DFT results

Formula; Case; Method; Remark; Result
Mo_Ru defect 0.2 Å beneath the CsCl-type RuSi(110) surface with mixed Ru/Si termination; -; BEEF-vdW on rescaled rev-vdW-DF2 geometries; the same calculation in rev-vdW-DF2 missed its lab check on pure metals; "substitution energy E_sub (Mo on the Ru site, elemental solid reference states) 1.00 eV; energy change on moving the impurity to this site from an equivalent site 4.2 Å below the surface -0.09 eV"
Si-terminated NbSi2(10-12) with one Nb atom 3.3 Å below the surface replaced by B; boron relaxes away from the ideal site; r2SCAN+rVV10 on rescaled rev-vdW-DF2 geometries; "the same calculation in rev-vdW-DF2 missed its lab check on pure metals; metastable, as the impurity lies lower away from the site"; ΔE_sub (B from BH3(g) − 3/2 H2(g), Nb to Nb(s)) 3.18 eV
substitutional In on one Al site 5.3 Å below the Al-terminated Al3Ta(110) surface; -; RPBE on rescaled rev-vdW-DF2 geometries; the same calculation in rev-vdW-DF2 missed its lab check on pure metals; ΔE_sub (In from InH3(g) − 3/2 H2(g), Al to Al(s)) -0.52 eV
Si-terminated C49-TiSi2(021) with one Ti atom 4.5 Å below the surface replaced by P; axes a < c < b, P relaxes off the site; RPBE on rescaled rev-vdW-DF2 geometries; "the same calculation in rev-vdW-DF2 missed its lab check on pure metals; the real surface would probably be partly covered by its own adatoms; metastable, as a structure with a displaced host atom lies over 1 eV lower"; ΔE_sub (P from PH3(g) − 3/2 H2(g), Ti to Ti(s)) 4.51 eV